At the GW (G₀W₀@r2SCAN) level, Na4ZnO3 in P-1 (start: r²SCAN) shows a computed band gap of 3.82 eV.
According to HSE06, TlInSi2Se6 in P1 has a computed band gap of 3.20 eV.
At the DD-RSH-CAM level, K2P3 in Fddd shows a computed band gap of 2.30 eV.
At the r²SCAN level, mercury in Pm-3m shows a computed band gap of 0.00 eV. In experiments on Hg (solid), the band gap is 0 eV (a metal, no gap).
At the HSEsol level, La2SnTe3 in P-4m2 shows a computed band gap of 0.17 eV.
At the HSE06 level, LiLuO2 in C2/c shows a computed band gap of 5.90 eV.
According to r2SCAN+D4, SiHBr3 in P212121 has a computed band gap of 5.01 eV.
According to r²SCAN, ZrFe2Si2 in I4/mmm (treated as non-magnetic) has a computed band gap of 0.00 eV.